Task: estimate the DFT (r2SCAN) result for MgPdAg [P63/mmc].
Answer: nearest neighbours (Mg–Pd) 2.63 Å and nearest neighbours (Ag–Ag) 2.75 Å

Q: What does r2SCAN+rVV10 give for TlNpBr4 [C2/c]?
A: The electron mass (along b) is 11 m_e.

Task: estimate the r2SCAN+U result for RbPbCrF6 [P3].
Answer: mean electron mass 3.00 electron masses

Q: What does r2SCAN+rVV10 shifted to the HSE06 gap give for NaHgAuSe2 [Pccm]?
A: The refractive index at 589 nm (along a) is 2.87, the refractive index at 589 nm (along b) is 3.26 and the refractive index at 589 nm (along c) is 2.98.

Q: What does DFT (r2SCAN) give for ZrTaGe2Sb2 [P4mm]?
A: The states at Fermi level with spin-orbit coupling is 0.24 per eV per atom.

Q: What does r2SCAN+rVV10 give for Ba3Ge2Te6 [I4/mmm]?
A: The unscreened plasma energy of free electrons is 3.24 eV, the least unscreened plasma energy over polarisations is 0.52 eV, the lowest plasmon is 12.67 eV, the sunlight absorbed by an opaque piece is 67 %, the daylight through a 10 nm film is 67 % and the width of hyperbolic range is 0.72 eV.

Task: estimate the r2SCAN+rVV10 result for C4H10Cl2N10Zn [C2/c].
Answer: electron density of states mass 16 m_e, effective density of conduction states at 300 K 1.6e+21 per cm³, distance to the next conduction band 0.00 eV, hole mass 22 m_e, hole density of states mass 13 m_e and effective density of valence states at 300 K 1.2e+21 per cm³

Task: estimate the r2SCAN+rVV10 result for La9CSb5O4 [P4/n].
Answer: nearest neighbours (La–O) 2.31 Å, nearest neighbours (La–C) 2.36 Å and nearest neighbours (La–Sb) 3.30 Å

Task: estimate the r2SCAN shifted to the HSE06 gap result for NaAgHfF6 [P-31c].
Answer: refractive index at 589 nm (across c) 1.50 and refractive index at 589 nm (along c) 1.48

Q: What does r2SCAN+rVV10 give for RbK2LaI6 [R3]?
A: The nearest neighbours (La–I) is 3.18 Å, the nearest neighbours (K–I) is 3.43 Å and the nearest neighbours (Rb–I) is 3.54 Å.

Q: What does hybrid DFT (HSE06) give for Li2MoBr6 [R-3]?
A: The calculated band gap is 1.0 eV.

Task: estimate the r2SCAN+rVV10 result for RhTe6Br3 [R-3c].
Answer: electrons per atom (filled shells, Br 4p) 5.4 and band centre from the valence band top (filled shells, Br 4p) -2.19 eV

Task: estimate the DFT (r2SCAN) result for La2RuIr3Sb4 [P-4m2].
Answer: absorption of a small sphere in water (400 to 700 nm) 15 μm²/μm³ and absorption of a small sphere in water (700 to 1350 nm) 6.2 μm²/μm³

Q: What does r2SCAN+rVV10 shifted to the HSE06 gap give for Na4Sm3BiSe8 [R-3m]?
A: The refractive index at long wavelengths is 2.54, the electronic permittivity is 6.46, the refractive index at 589 nm is 2.76, the birefringence at long wavelengths is 0.164, the birefringence at 589 nm is 0.231 and the Abbe number is 8.7.

Task: estimate the DFT (r2SCAN) result for SrCu4Ag8 [I4/mmm].
Answer: field gradient Vzz (Cu) 3.12 ×10²¹ V/m², field gradient's asymmetry (Cu) 0.79, quadrupole coupling size (Cu) 16.6 MHz and highest NQR line (Cu) 9.11 MHz

Q: What does r2SCAN+rVV10 give for TiNb2Te6 [C2/m]?
A: The plasma frequency is 2.49 eV, the rms Fermi velocity is 3.57 ×10⁵ m/s, the resistivity times mean free path is 30.8 ×10⁻¹⁶ Ω m², the lowest plasma frequency is 1.32 eV, the highest plasma frequency is 2.93 eV and the resistivity times mean free path along best axis is 22.3 ×10⁻¹⁶ Ω m².